| Crystal | Symmetry | System | Functional | Isotopic shift in harmonic frequency when the defect's ¹⁶O is replaced by ¹⁸O [cm⁻¹] | Change in harmonic wavenumber when one silicon-28 atom 1.61 Å from the defect's oxygen is replaced by silicon-30 [cm⁻¹] |
|---|---|---|---|---|---|
| zinc-blende SiGe | F-43m | interstitial F next to interstitial O, an ordered alloy, charge +1, Cs symmetry, local vibrational mode: the highest of 5, mainly a stretch of Si-O | r2SCAN meta-GGA | -38.9 | -9.2 |